DFT results

| formula | space group | theory | B/G | P-wave velocity V_P [km/s] | transverse elastic wave velocity v_t [km/s] | mean sound velocity v_m [km/s] | Debye characteristic temperature [K] | minimum lattice thermal conductivity κ_min [W m-1 K-1] |
|---|---|---|---|---|---|---|---|---|
| strontium ruthenium iridium oxide (Sr2RuIrO6) | R-3 | DFT (r2SCAN) | 2.82 | 6.04 | 2.96 | 3.33 | 430 | 1.3 |
| copper gallium fluoride (Cu2GaF6) | Pnnm | DFT (r2SCAN) | 2.63 | 4.01 | 2.01 | 2.26 | 289 | 0.83 |